First-principles data

Compound & Case & Method & Remark & Result \\
\hline
reaction Mo(N(CH3)2)4* → Mo(CH3NCH2)(N(CH3)2)3* + H* on Si-terminated tetragonal MoSi2(112) precovered with 15.7 Si per nm² & 1.65 nm² cell & harmonic transition-state theory on RPBE//rev-vdW-DF2 & the barrier may be too high, as the path starts above the reactants' lowest state; the layer rearranges into a lower form than its reference; the search may have missed a lower arrangement of the layer; the layer is metastable; may be too fast, as any rise to the separated fragments isn't counted & log10 of the reactive uptake coefficient per gas-surface collision at T = 300 °C -17.3 \\
reaction RuCp2* → Ru(cyclo[CCHCHCHCH])(Cp)* + H* on Ru(0001) precovered with 3.8 NH per nm² & 1.59 nm² cell & harmonic transition-state theory on optB88-vdW//rev-vdW-DF2 & the same calculation in rev-vdW-DF2 missed its lab check on clean surfaces' barriers; any barrier to entering the layer is left out; may be too fast, as any rise to the separated fragments isn't counted & log10(reaction probability per collision from the gas) at 300 °C, site blocking by the layer ignored -0.1 \\
elementary step MoOCl$_{4}$* → MoCl$_{4}$* + O* on H-covered Mo(321) with 10.8 preadsorbed H atoms per nm² & 1.11 nm² cell & harmonic transition-state theory on r2SCAN+rVV10//rev-vdW-DF2 & the same calculation in rev-vdW-DF2 missed its lab check on clean surfaces' barriers; the barrier may be too high, as the path starts above the reactants' lowest state; the layer rearranges into a higher form than its reference, and a lower one may exist; may be too fast, as any rise to the separated fragments isn't counted; further bonds break past the saddle & log10(reaction probability per collision from the gas) at 300 °C, site blocking by the layer ignored 0.0 \\
reaction Al(CH3)2Cl* → Al(CH3)2* + Cl* on Al-terminated θ-CuAl2(001) precovered with 2.2 acac per nm² & 1.83 nm² cell, acac: acetylacetonate & harmonic transition-state theory on r2SCAN+rVV10//rev-vdW-DF2 & the same calculation in rev-vdW-DF2 missed its lab check on clean surfaces' barriers; the layer has a lower arrangement that the search missed; the saddle has no imaginary mode on a rigid slab; the surface itself rearranges; any barrier to entering the layer is left out; may be too fast, as any rise to the separated fragments isn't counted & log10(reaction probability per collision from the gas) at 300 °C, site blocking by the layer ignored -0.4 \\
reaction Ir(MeCp)(chd)* → Ir(cyclo[C(CH2)CHCHCHCH])(chd)* + H* on Ir(111) precovered with 1.2 (MeCp) per nm² & 1.61 nm² cell, chd: 1,3-cyclohexadiene & harmonic transition-state theory on optB88-vdW//rev-vdW-DF2 & the same calculation in rev-vdW-DF2 missed its lab check on clean surfaces' barriers; any barrier to entering the layer is left out; may be too fast, as any rise to the separated fragments isn't counted & log10(reaction probability per collision from the gas) at 300 °C, site blocking by the layer ignored -2.5 \\
dissociation step *Rh(CH$_{2}$CHCH$_{2}$)$_{3}$ → *Rh(CH$_{2}$CHCH$_{2}$)$_{2}$ + *CH$_{2}$CHCH$_{2}$ on O/Rh(111) with 5.1 O atoms per nm² already on the surface & 1.57 nm² cell & harmonic transition-state theory on RPBE//rev-vdW-DF2 & any barrier to entering the layer is left out; only an estimate, as no saddle converged; may be too fast, as any rise to the separated fragments isn't counted & log10(reaction probability per collision from the gas) at 300 °C, site blocking by the layer ignored -13.0 \\
Si$_{3}$H$_{8}$(ads) → SiH$_{3}$SiHSiH$_{3}$(ads) + H(ads) on Si-terminated RhSi(011) (MnP type, axes b < a < c) & - & harmonic transition-state theory on RPBE//rev-vdW-DF2 & it probably has a faster way to split & log10 of the reactive uptake coefficient per gas-surface collision at T = 300 °C -10.2 \\